[r2SCAN+rVV10] bare W(110), reaction [C2H5S]* + HfCl4 → Cl* + [C2H5S]HfCl3* at a full inhibitor layer of diethyl sulfide (bound by Et2S → C2H5S* + C2H5*; 2.7 per nm²), 1.48 nm² cell (remark: not checked against measurements): reaction energy (from the separated reactants to the adsorbed products) = -0.68 eV
[optB88-vdW//rev-vdW-DF2] reaction Ru(Me-amd)* + O* → Ru* + CH3NC(CH3)(O)NCH3* on Ru(0001), Me-amd: N,N'-dimethylacetamidinate (remark: this method puts whole depositions too far uphill): reaction energy (each species adsorbed separately) = 1.08 eV
[r2SCAN+rVV10//rev-vdW-DF2] the reaction CH3C(CH)(CH3)NH2* → CH3C(C)(CH3)NH2* + H* on Mo(110) (remark: not checked against measurements): reaction energy (each species adsorbed separately) = -0.64 eV
[r2SCAN+rVV10//rev-vdW-DF2] surface reaction CH₂CNC_ads → CH₂C_ads + CN_ads over Rh(111) (remark: not checked against measurements; the slab's lower magnetic state isn't used): reaction energy (each species adsorbed separately) = -0.56 eV
[rev-vdW-DF2//r2SCAN+rVV10] amorphous SiO₂ with 4.1 OH/nm², reaction [C4H9O3P]H* + Hf(MeCp)2Me(OMe) → [C4H9O3P]Hf(MeCp)2(OMe)* + CH4 (Hf(MeCp)2Me(OMe) = methoxo(methyl)bis(methylcyclopentadienyl)hafnium) at a full inhibitor layer of butylphosphonic acid (bound by BuPO3H2 + OH* → PC4H10O3* + H2O; 3.4 per nm²), supercell area of 1.45 nm² (remark: not checked against measurements; a spectator ligand has slipped on or left its metal; one patch of a glass that a learned potential made; the separated products may be too high; the slab has a lower form): reaction energy (from the separated reactants to the separated products) = -1.05 eV
[r2SCAN+rVV10] β-Si3N4(0001) with 6.0 OH and 6.0 NH per nm², reaction O-H* + Hf(NMe2)4 → O-Hf(NMe2)3* + HNMe2 (Hf(NMe2)4 = tetrakis(dimethylamido)hafnium) at a full inhibitor layer of bis(dimethylamino)dimethylsilane (bound by SiMe2(NMe2)2 + H* → SiC4H12N* + C2H7N; 2.0 per nm²), less one molecule per cell,, 1.50 nm² cell (remark: not checked against measurements; the separated products may be too high; the slab has a lower form): reaction energy (from the separated reactants to the separated products) = -1.66 eV
[optB88-vdW//r2SCAN+rVV10] clean TiN(100) surface, reaction Ru(EtCp)(dmpd) → Ru(dmpd)* + EtCp* (Ru(EtCp)(dmpd) = (2,4-dimethylpentadienyl)(ethylcyclopentadienyl)ruthenium) at a full inhibitor layer of trimethoxy(propyl)silane (bound by Si(nPr)(OMe)3 → SiC5H13O2* + CH3O*; 1.7 per nm²), supercell area of 1.78 nm² (remark: not checked against measurements; a product has no bond to the surface, and might desorb; a spectator ligand has slipped on or left its metal): reaction energy (from the separated reactants to the adsorbed products) = 0.97 eV
[r2SCAN+rVV10//rev-vdW-DF2] surface reaction CHOH_ads → COH_ads + H_ads on CoAl(110), Al/Co termination (remark: not checked against measurements; the slab's lower magnetic state isn't used): reaction energy (each species adsorbed separately) = -1.16 eV
[RPBE//rev-vdW-DF2] surface reaction SiCl₃_ads → SiCl₂_ads + Cl_ads on NiSi(111), Ni/Si termination (remark: not checked against measurements): reaction energy (each species adsorbed separately) = -0.58 eV
[optB88-vdW//rev-vdW-DF2] CHNH* dissociation to HCN* + H* on the (110) face of the γ phase of TiAl, Al-terminated (remark: not checked against measurements): reaction energy (each species adsorbed separately) = -0.86 eV
[RPBE//rev-vdW-DF2] the reaction N2* → 2 N* on Si-terminated TaSi2(10-12) (remark: not checked against measurements; the surface itself rearranges): reaction energy (each species adsorbed separately) = -1.78 eV
[RPBE//rev-vdW-DF2] the reaction CH2CH* → CH2C* + H* on Si-terminated tetragonal WSi2(112) (remark: not checked against measurements; the surface itself rearranges): reaction energy (each species adsorbed separately) = -0.06 eV
[rev-vdW-DF2//r2SCAN+rVV10] amorphous HfO₂ with 6.7 OH/nm², reaction [C4H9S]* + MoCl5 → Cl* + [C4H9S]MoCl4 at a full inhibitor layer of butanethiol (bound by BuSH + OH* → C4H9S* + H2O; 3.3 per nm²), supercell area of 1.19 nm² (remark: not checked against measurements; in the adsorbed product the ligand only bridges to the surface; one patch of a glass that a learned potential made): reaction energy (from the separated reactants to the adsorbed products) = -1.55 eV
[optB88-vdW//rev-vdW-DF2] surface reaction CH₂N_ads → CH₂_ads + N_ads on single-crystal Co(0001) (remark: not checked against measurements): reaction energy (each species adsorbed separately) = 0.20 eV
[RPBE//rev-vdW-DF2] the reaction SiH3OCH(CH2N(CH3)2)(CH3)* → dmap* + SiH3* on Ni-terminated δ-Ni2Si(100) (axes b < a < c), dmap: 1-dimethylamino-2-propoxide (remark: not checked against measurements): reaction energy (each species adsorbed separately) = 0.16 eV
[rev-vdW-DF2] MoOCl₂(ads) → MoCl₂(ads) + O(ads) on Si-terminated tetragonal MoSi₂(112) (remark: this method puts whole depositions too far uphill): reaction energy (each species adsorbed separately) = -0.62 eV
[r2SCAN on r2SCAN+rVV10 geometries] hydrogenated amorphous silicon carbonitride (a-SiCN:H, 39 at.% H, Si₃₆N₂₂C₂₈H₅₄ cell), reaction Si-C + H2S → Si-SH + H-C of one molecule with one Si-C bond, attack on Si bonded to 2 N and 2 C, cleaving one typical 1.84 Å bond to C that carries 2 H and 2 Si, at 106°, 113° and 114° to that bond (remark: the same calculation in r2SCAN+rVV10 missed its lab check on reaction energies; the glass is a bond-switching model): reaction energy (from the free gas and the empty glass, negative if favourable) = 1.05 eV
[RPBE//r2SCAN+rVV10] Al(111) with 0.9 Cl/nm² on the terrace, etch step *AlCl + *Cl → AlCl2(g) (the Al is an adatom, and takes Cl from the terrace), cell area 1.10 nm² (remark: not checked against measurements; the open-shell product is less sure): reaction energy (to the separated products) = 1.33 eV, desorption energy of the gaseous product = 1.59 eV
[rev-vdW-DF2 on r2SCAN+rVV10 geometries] hydrogenated silicon-rich silicon nitride (SRN, a-SiN:H, H atomic fraction 13%) represented by Si₅₂N₅₆H₁₆, reaction Si-H + H2O → Si-OH + H2 of one molecule with one Si-H bond, at one 1.49 Å bond picked for a low transition state and for a low product, with the attacked Si bonded to 2 H and 2 N, and the leaving H to 1 Si (remark: the same calculation in r2SCAN+rVV10 missed its lab check on reaction energies; the glass is a bond-switching model): reaction energy (from the free gas and the empty glass, with the by-product removed to the gas, negative if favourable) = -1.27 eV
[optB88-vdW//rev-vdW-DF2] the reaction CH2CCHC* → CHCCHC* + H* on Ir(111) (remark: not checked against measurements): reaction energy (each species adsorbed separately) = 0.27 eV
[RPBE//rev-vdW-DF2] ligand dissociation Al(N(CH₃)₂)2Cl(ad) → Al(N(CH₃)₂)Cl(ad) + N(CH₃)₂(ad) on Al₃Ta(110) (Al-terminated) (remark: this method puts whole depositions too far uphill): reaction energy (each species adsorbed separately) = 0.19 eV
[RPBE//rev-vdW-DF2] reaction CH₃C(CH₂)OH* → CH₃C(CH)OH* + H* on Ru/Si-terminated CsCl-type RuSi(110) (remark: not checked against measurements): reaction energy (each species adsorbed separately) = 0.61 eV